DFT results

formula	space group	method	result
kyanite-type Al2GeO5	-	r2SCAN	lattice thermal conductivity along a at 300 K by the Boltzmann equation in r2SCAN 22.67 W/(m K); lattice thermal conductivity along b at 300 K by the Boltzmann equation in r2SCAN 19.52 W/(m K); lattice thermal conductivity along c at 300 K by the Boltzmann equation in r2SCAN 22.23 W/(m K); free path beyond which half of the heat is carried at 300 K by the Boltzmann equation in r2SCAN 123.8 nm; mean lattice thermal conductivity with one isotope of each element at 300 K by the Boltzmann equation in r2SCAN 21.78 W/(m K); share of the heat-carrying phonons' scattering that is by four-phonon collisions at 300 K by the Boltzmann equation in r2SCAN 1.7 %
tetragonal ScV2Al4(101) surface	I4/mmm	PBEsol	work function 4.5 eV
orthorhombic Sr5Nb5O17	Pnnm	G₀W₀@r²SCAN	narrowing of the bands at the Fermi level by G0W0 from r2SCAN -8 %; occupied bandwidth by G0W0 from r2SCAN 0.65 eV; quasiparticle weight Z at the Fermi level by G0W0 from r2SCAN 0.602
orthorhombic TiRhAs	Pnma	PBEsol	density 8.52 g/cm³; energy above competing phases -96 meV/atom; states at Fermi level 0.17 per eV per atom